{"formula": "MgHg2F6", "sg": "P-31m", "xc": "DD-r2SCANH", "computed smallest direct gap [eV]": 5.929}
{"formula": "ordered Ge0.25Si0.75", "sg": "P3m1", "xc": "HSE06", "computed smallest direct gap [eV]": 1.413}
{"formula": "stannite-type Cu2ZnSiS4", "case": "(110) biaxial strain, ε = +1.6%", "observed": "unstrained Cu2ZnSiS4 (wurtz-stannite, Pmn21): smallest direct gap 3.32 eV (300 K)", "xc": "HSE06", "remark": "doubtful: the cell isn't fully relaxed", "computed smallest direct gap [eV]": 2.436, "energy relative to the unstrained cell [meV/atom]": 4.517, "mean in-plane stress, positive in tension [GPa]": 3.852}
{"formula": "Mg3STe2", "sg": "Imm2", "xc": "r2SCAN0", "computed smallest direct gap [eV]": 3.970}